Calculated properties

Compound & Case & Method & Shortest interfacial Ni–Al bond, adsorbate Ni to surface Al [Å] & Shortest interfacial C–Al bond, adsorbate C to surface Al [Å] & Shortest interfacial N–Al bond, adsorbate N to surface Al [Å] & d$_{max}$(C-C) within the adsorbate [Å] & Longest intra-adsorbate Ni-N bond length [Å] & Longest intra-adsorbate C-N bond length [Å] \\
\hline
Ni(CH3CH(CH2)NCHCHNCH(CH3)CH3)(iPr-dad) adsorbed on Al-terminated NiAl(100) & iPr-dad: 1,4-diisopropyl-1,4-diazabutadiene & rev-vdW-DF2 & 2.26 & 2.04 & 1.88 & 1.53 & 2.17 & 1.51 \\